Simulation summary

Calculations on the reaction SiH4* → SiH3* + H* on Mo(110) precovered with 6.2 Br per nm² (1.12 nm² cell) with harmonic transition-state theory on optB88-vdW//rev-vdW-DF2 (remark: the same calculation in rev-vdW-DF2 missed its lab check on clean surfaces' barriers) yield a log10 of the reactive uptake coefficient at 300 °C, excluding site blocking by the layer of 0.0.
With harmonic transition-state theory on rev-vdW-DF2, we obtain for the reaction Ru(PhEt)(chd)* → Ru(chd)* + PhEt* on Ru(0001) precovered with 1.3 PhEt per nm² (1.59 nm² cell, PhEt: ethylbenzene, chd: 1,3-cyclohexadiene) (remark: this method missed its lab check on clean surfaces' barriers; any barrier to entering the layer is left out; the saddle is mainly another motion than the bond's breaking; may be too fast, as any rise to the separated fragments isn't counted) a log10 of the reactive uptake coefficient at 300 °C, excluding site blocking by the layer of -2.2.
With harmonic transition-state theory on optB88-vdW//rev-vdW-DF2, we obtain for the elementary step Si2H6_ad → 2 SiH3_ad on Rh(111) with a Cl precoverage of 4.0 × 10¹⁴ atoms/cm² (surface cell area 1.01 nm²) (remark: the same calculation in rev-vdW-DF2 missed its lab check on clean surfaces' barriers; the path may rise further; any barrier to entering the layer is left out; only an estimate, as no saddle converged; further bonds break past the saddle) a log10 of the reactive uptake coefficient at 300 °C, excluding site blocking by the layer of 0.0.